DFT results

When Ga5Co (space group I4/mcm) is calculated with LDA, the N(E) within ~0.4 eV of E_F is 0.359 states/eV per atom.
We ran r2SCAN+SOC on a neutral Nb interstitial in AuNb2C (space group R-3m) (28-atom supercell) and found that its N(E) within ~0.4 eV of E_F is 0.479 states/eV per atom.
We ran GGA-PBEsol on neutral interstitial Ar in Ga2InBa5 (space group I4/mcm) (32-atom supercell) (remark: doubtful: it relaxed to a cell whose proportions differ from the given one's by over 8%) and found that its N(E) within ~0.4 eV of E_F is 1.105 states/eV per atom.
We ran r²SCAN on a neutral La-on-Ca antisite defect in ZnLaCa (space group I4mm) (27-atom supercell) and found that its N(E) within ~0.4 eV of E_F is 0.921 states/eV per atom.